Computed values

TiNb2Al2 (space group No. 127), neutral interstitial H atom, simulation box of 30 atoms by HLE17 -> density of states within about 0.4 eV of the Fermi level 0.773 states/eV per atom
TlGeF2Br (space group No. 11), two-dimensional (2D) nanosheet, 1 ML by HSE06 (remark: doubtful: the cell may not be fully relaxed) -> theoretical band gap 3.79 eV
Ti3Zn2N (space group No. 213), neutral interstitial H atom, simulation box of 24 atoms by LDA -> density of states within about 0.4 eV of the Fermi level 0.854 states/eV per atom
ZrMoSeTe3 (space group No. 156) by r2SCAN+SOC -> density of states within about 0.4 eV of the Fermi level 0.336 states/eV per atom
MgCd2Zn2O5 (space group No. 8), neutral native Mg interstitial, simulation box of 30 atoms by TASK -> theoretical widest gap near the Fermi level 1.349 eV, theoretical gap between filled and empty levels 1.349 eV
CsRb2Ag3As2 (space group No. 166) by PET-MAD-S 1.6+D3(BJ) (machine-learned potential) -> volume 29.8 Å³/atom
In2GaP2Sb (space group No. 119) by PBEsol -> energy of formation -0.14 eV/atom
CoNi4Cu5 (space group C2/m) by HISS -> density of states within about 0.2 eV of the Fermi level 0.246 states/eV per atom, spin polarisation near the Fermi level -10.56 %, largest spin moment on one atom 1.972 μB
ZrTiTaGe2 (space group Cmmm) by HSE06 -> transverse speed of sound in a polycrystal 3.358 km/s, elastic Debye temperature 430.3 K
BaCoO3 (space group Cmcm), (100) surface, 11.4 Å film by HSE06 -> electron affinity 3.92 eV
MnP-type RhSb by HSE06 -> density of states within about 0.2 eV of the Fermi level 0.296 states/eV per atom
SnSiGe2 (space group No. 25) by PBEsol -> theoretical gap between filled and empty levels 0.000 eV
NiCuAl2 (space group Fm-3m), Au substituting for Cu, 1 in 8 by rVV10 -> density of states within about 0.4 eV of the Fermi level 0.246 states/eV per atom
Ba2MgS2I2 (space group No. 139) by PET-MAD-S 1.6 (machine-learned potential) -> volume 32.1 Å³/atom
(010) SrCa2Te3 surface (space group No. 71), 6.4 Å thick film by r2SCAN -> ionization energy 4.99 eV
LT-TiPtGe, Lu incorporated on the Pt sublattice, doped with 25% lutetium by r2SCAN+rVV10 (remark: doubtful: the cell's symmetry or starting geometry may have kept it from a lower structure) -> net spin moment of the cell 1 μB, largest spin moment on one atom 0.197 μB
Sn2Si7C (space group R3m) by PET-OMAD-S (machine-learned potential) -> elastic constant C44 32.79 GPa, Poisson's ratio (Hill average) 0.287, Vickers hardness (empirical estimate) 6.286 GPa, longitudinal speed of sound in a polycrystal 6.189 km/s, transverse speed of sound in a polycrystal 3.382 km/s, elastic Debye temperature 411.3 K
(100) Y3Fe2B2N3 surface (space group No. 139), 6.8 Å thick film by vdW-DF2 -> net moment 0.27 μB/atom
InCo3N (space group Pm-3m) by r2SCAN -> density 9.064 g/cm³, mean distance to the nearest neighbour 2.071 Å, mean distance from In to its 12 nearest neighbours 2.705 Å
CuZnBi (space group No. 216) by r2SCAN+SOC (remark: doubtful: it includes the strain energy of another functional's geometry) -> energy of formation 0.14 eV/atom
Ir2ZnAl (space group No. 225) by HISS+SOC -> theoretical band gap 0.00 eV
Fe3Co5 (space group No. 156) by PBEsol+DMFT -> largest lasting moment of a d shell in the paramagnet 1.649 μB, largest instantaneous moment of a d shell 2.341 μB
Pd3CuAu4 (space group Cmmm) by r2SCAN -> density of states within about 0.4 eV of the Fermi level 0.488 states/eV per atom, energy of mixing from Pd3Cu5 and Pd3Au5 in the Cmmm structure -8.359 meV/atom
LiCuGa2Se4 (space group No. 121), Zn incorporated on the Ga sublattice, sublattice concentration 1/10 by PBEsol -> substitution energy 0.50 eV
HHgOF (space group No. 19) by rev-vdW-DF2 -> theoretical widest gap near the Fermi level 1.220 eV, theoretical gap between filled and empty levels 1.220 eV
Sc3Cu4Sn2 (space group No. 157) by HSE06 -> density of states within about 0.4 eV of the Fermi level 0.442 states/eV per atom
CdHgTe2, (001)-oriented film, thickness t ≈ 12 Å (ordered-cell indices) by TASK -> ionization energy 4.77 eV
YRhZn4 (space group No. 216), La incorporated on the Y sublattice, sublattice concentration 1/4 by r2SCAN+D3(BJ)-ATM -> substitution energy 0.91 eV
(001) Ti8Zn surface (space group No. 139), 5.9 Å thick film by PBEsol -> density of states within about 0.2 eV of the Fermi level 1.485 states/eV per atom
InSbS (space group No. 12), two-dimensional (2D) nanosheet, 2 ML by rVV10 -> electron affinity 4.16 eV
(001) Pd2Ge3 surface (space group No. 62), 6.3 Å thick film by PBEsol -> surface energy 1.12 J/m2
CsCrVCl6 (space group No. 149), neutral interstitial Li atom, simulation box of 27 atoms by r2SCAN -> largest shift of a host atom 0.132 Å